DFT results

According to PBEsol + transition-state theory with r2SCAN vibrations, the Mo vacancy on Si-terminated C11b MoSi2(101) (ideal cut, lowest-energy termination) (remark: the same calculation in r2SCAN missed its lab check on pure metals' adatoms; its lowest form is Si vacancy plus Si on Mo's site; a lower path may exist; may depend on the cell's size; may not be converged with the cell's size; this ideal face wouldn't be stable in equilibrium) has a log10 of the surface-defect hopping diffusivity in cm²/s at 300 °C, parallel to [010] of -24.2, a log10(δD_s / cm³ s⁻¹) at 100 °C along [010], stoichiometric crystal of -54.8, a log10(δD_s / cm³ s⁻¹) at 300 °C along [010], stoichiometric crystal of -38.6 and a log10(δD_s / cm³ s⁻¹) at 400 °C along [010], stoichiometric crystal of -34.1.